Computed values

WMo7N8 [Cm], +3% biaxial strain in the (010) plane by r²SCAN => mean density of states in a window of roughly ±0.4 eV centred on EF 0.396 states/eV per atom, mean biaxial stress (tension positive) 20.71 GPa
Hf8C5 [No. 166] by DFT-LDA => mean density of states in a window of roughly ±0.4 eV centred on EF 0.406 states/eV per atom
Ti3Al3C5 [P63/mmc] by rev-vdW-DF2 => mean density of states in a window of roughly ±0.4 eV centred on EF 0.138 states/eV per atom
HfTiCu2Ge2 [No. 65] by revPBE => mean density of states in a window of roughly ±0.4 eV centred on EF 0.370 states/eV per atom
NbWMo2S8 [Imm2], +3% biaxial strain in the (010) plane, other dimensions held by GFN1-xTB (tight binding) => mean density of states in a window of roughly ±0.4 eV centred on EF 0.325 states/eV per atom
Zr3TaS8 [No. 10] by PBE+D3(BJ) (remark: doubtful: the average over energy may be far from the value at the Fermi level itself, and can even change the other way) => mean density of states in a window of roughly ±0.4 eV centred on EF 0.262 states/eV per atom
WMoSi4 [No. 67] by GGA-PBE => mean density of states in a window of roughly ±0.4 eV centred on EF 0.128 states/eV per atom
Fe3TlTe3 [No. 176], +2.4% [0001] uniaxial strain by GGA-PBEsol => mean density of states in a window of roughly ±0.4 eV centred on EF 0.648 states/eV per atom, spin polarization near EF 31.29 %, maximum site-projected spin moment 2.211 Bohr magnetons
TiVO4 [No. 109], biaxial ε∥ = +2.25%, (001) plane by r²SCAN => mean density of states in a window of roughly ±0.4 eV centred on EF 0.284 states/eV per atom, spin polarization near EF 99.02 %, maximum site-projected spin moment 1.023 Bohr magnetons
NbV3O8 [No. 65] by GGA-PBEsol => mean density of states in a window of roughly ±0.4 eV centred on EF 0.444 states/eV per atom, spin polarization near EF 90.13 %, maximum site-projected spin moment 1.310 Bohr magnetons
TiMn4Al8 [I4/mmm] by GGA-PBE => mean density of states in a window of roughly ±0.4 eV centred on EF 0.742 states/eV per atom
VNbO4 [Cmmm], spins alternating (010) planes by r²SCAN => mean density of states in a window of roughly ±0.4 eV centred on EF 0.444 states/eV per atom, maximum site-projected spin moment 1.319 Bohr magnetons